First-principles data

When Se substituting for Zn in stannite Cu2ZnSiTe4 in I-42m (1 in 4) is calculated with PBEsol (remark: doubtful), the substitution energy E$_{sub}$ is 1.78 eV.
When Sn incorporated on the Al sublattice in AlTlCu$_{2}$Se$_{4}$ in I$\bar{4}$, #82 (substituted fraction x = 1/4) is calculated with r²SCAN, the substitution energy E$_{sub}$ is 1.95 eV.
When S substituting for O (next to 3 Ga) in ScInGa2O6 in Cm (1 in 18) is calculated with MACE-MPA-0 (machine-learned potential), the substitution energy E$_{sub}$ is 1.96 eV.
We ran PBEsol on Si substituting for Al in TiTa2AlC2 in P63/mmc (1 in 8) and found that its substitution energy E$_{sub}$ is 0.01 eV.
We ran PBEsol on Lu incorporated on the Y sublattice in Co$_{4}$HfY in F$\bar{4}$3m, #216 (substituted fraction x = 1/4) and found that its substitution energy E$_{sub}$ is -0.40 eV.
We ran PBEsol on Bi incorporated on the W sublattice in WNb$_{4}$C$_{2}$N$_{3}$ in P$\bar{6}$m2, #187 (substituted fraction x = 1/4) and found that its substitution energy E$_{sub}$ is 6.20 eV.
When Sr incorporated on the Hf sublattice (13-fold site) in Hf$_{5}$Te$_{4}$ in I4/m, #87 (substituted fraction x = 1/15) is calculated with r²SCAN, the substitution energy E$_{sub}$ is 0.67 eV.
We ran PBEsol on Cd substituting for Mg (next to 3 Ir and 5 Rh) in Mg4IrRh3 in R-3m (1 in 16) and found that its substitution energy E$_{sub}$ is 0.80 eV.
When Ge incorporated on the In sublattice (site 2 of 6) in In$_{6}$NP$_{3}$As$_{2}$ in Pm, #6 (substituted fraction x = 1/12) is calculated with MACE-MPA-0 (machine-learned potential), the substitution energy E$_{sub}$ is 0.48 eV.
When Sb incorporated on the Nb sublattice in Nb$_{2}$Ta$_{6}$CN$_{3}$ in P2/m, #10 (substituted fraction x = 1/4) is calculated with r²SCAN, the substitution energy E$_{sub}$ is 4.09 eV.
When Cd incorporated on the Ca sublattice in orthorhombic CaGe$_{2}$O$_{5}$ (substituted fraction x = 1/4) is calculated with PBEsol, the substitution energy E$_{sub}$ is 4.69 eV.
We ran r2SCAN+D3(BJ) on N incorporated on the Se sublattice (site 4 of 4) in Zr$_{3}$S$_{2}$Se$_{4}$ in P3m1, #156 (substituted fraction x = 1/16) and found that its substitution energy E$_{sub}$ is 1.50 eV.